Computed values

amorphous Ti₀.₅Cu₀.₂₆Hf₀.₂₄ | DFT-r2SCAN (remark: a learned potential made the glass) | density 8.151 g/cm³ | mean coordination 12.2 | mean bond length 2.880 Å | formation energy 0.0560 eV/atom
amorphous Si₀.₄₅Y₀.₂₉Al₀.₁₇B₀.₀₉O₁.₇₂ | r2SCAN+rVV10 (remark: a learned potential made the glass) | density 3.371 g/cm³ | Young's modulus 87.7 GPa | mean coordination of the cations 4.75 | mean bond length 1.923 Å | formation energy -3.24 eV/atom
amorphous Co₀.₈₁B₀.₁₄Ta₀.₀₅ | DFT-r2SCAN (remark: a learned potential made the glass) | density 9.262 g/cm³ | mean coordination 12.3 | mean bond length 2.457 Å | formation energy 0.0422 eV/atom
amorphous Si54La40Sr6 oxynitride with 10% N | r2SCAN+rVV10 (remark: a learned potential made the glass) | density 4.436 g/cm³ | Young's modulus 81.9 GPa | mean coordination of the cations 5.45 | mean bond length 2.184 Å | formation energy -3.16 eV/atom